Computed values

We ran HSE06+D3(BJ) on a neutral Cl_i center in hexagonal Ti2Cl3Br3 [P-62m] (24-atom cell, from the pure elements) (remark: doubtful: it includes the strain energy of another functional's geometry) and found that its formation energy E_f is 0.8 eV.
We ran PET-OMat-S (machine-learned potential) on a neutral Pt-on-P antisite in K4PtP2 [R-3m] (28-atom cell, from the pure elements) and found that its formation energy E_f is 1.4 eV.
When a neutral Ba_i center in orthorhombic BaPbSn2O6 [Pmm2] (40-atom cell, from the pure elements) is calculated with PBEsol, the formation energy E_f is 4.1 eV.
When a neutral Y_i center in hexagonal Y2LuScO6 [P-6m2] (30-atom cell, from the pure elements) is calculated with MACE-MPA-0+D3(BJ) (machine-learned potential), the formation energy E_f is 2.5 eV.